r2SCAN run on ZrN (zirconium mononitride) (No. 225), Bi diffusing by the vacancy mechanism, occupying the Zr lattice site, associated with a missing Zr atom finished: Bader charge of Bi in the lowest-energy configuration = 1.50 e, magnetic moment of Bi in the lowest-energy state = 0 μ_B, relaxation volume in the lowest-energy state = 5.7 Å3, minimum Bi-N distance in the ground state = 2.27 Å
r2SCAN run on TaC (tantalum monocarbide) (No. 225), Bi diffusing by the vacancy mechanism, occupying the C lattice site, associated with a missing C atom finished: Bader charge of Bi in the lowest-energy configuration = -0.71 e, magnetic moment of Bi in the lowest-energy state = 0 μ_B, relaxation volume in the lowest-energy state = 19.8 Å3, minimum Bi-Ta distance in the ground state = 2.57 Å, minimum Bi-C distance in the ground state = 3.03 Å
r2SCAN run on an extra Bi atom in amorphous La2O3, charge +3, mean over cells' lowest sites (remark: a learned potential made the glass) finished: electrons lost by Bi according to Bader charge analysis = 1.73 e, net spin magnetization = 0.0 μ_B